Calculated properties

compound; functional; remark; adsorption free energy in the harmonic approximation at 200 °C and 10 Pa [eV]; adsorption free energy in the harmonic approximation at 300 °C and 10 Pa [eV]; adsorption free energy in the harmonic approximation at 400 °C and 10 Pa [eV]
AlCp adsorbed on Al/Ni-terminated NiAl(110); RPBE//rev-vdW-DF2; the same calculation in rev-vdW-DF2 missed its lab check on binding energies; -0.47; -0.23; 0.01